First-principles data

compound  space group  system  theory  remark  result
Si-for-Ti substitution in amorphous HfO₂ and amorphous SiO₂ sandwiched between TiN(001) electrodes with 1.7 extra O per nm²  -  in the electrode's outer plane at interface 1 (with the amorphous HfO2), at a site bonded to 5 N + 1 O, 8.6×10¹³ per cm²  LAK  one site in one model  Bader charge of the Si atom 3.16 e
zinc-blende ZnS  F-43m  interstitial Si  r2SCAN  the guest may have taken a host atom's site; this charge state isn't settled  Bader charge of the Si atom (defect charge +4) 2.68 e; Bader charge of the Si atom (defect charge +2) 1.75 e; Bader charge of the Si atom (defect charge -2) 0.37 e
GaAl3P4  P-43m  Si on Al's site, an ordered alloy  r2SCAN  -  Bader charge of the Si atom (defect charge +1) 2.04 e
MgZn7Se8  F-43m  Si on Se's site, an ordered alloy, on the 16e site with 4 Zn neighbours at a mean 2.47 Å  r2SCAN  -  Bader charge of the Si atom (defect charge +4) 0.92 e; Bader charge of the Si atom (defect charge +2) 0.49 e; Bader charge of the Si atom (defect charge 0) -0.24 e; Bader charge of the Si atom (defect charge -2) -0.20 e
B1 PbSe  -  silicon replacing lead (Si_Pb)  r²SCAN+rVV10  -  Bader charge of the Si atom (defect charge +2) 2.18 e; Bader charge of the Si atom (defect charge 0) 0.85 e
clean C(001)-2×1 (diamond)  -  neutral Si atom on C's site, 1.01 nm² surface cell  r²SCAN+rVV10  -  Bader charge of the Si atom (in the second atomic layer) 2.98 e; Bader charge of the Si atom (in the fourth atomic layer (between the dimer rows)) 3.03 e; Bader charge of the Si atom (in the sixth atomic layer) 3.07 e; Bader charge of the Si atom (in the ninth atomic layer) 3.07 e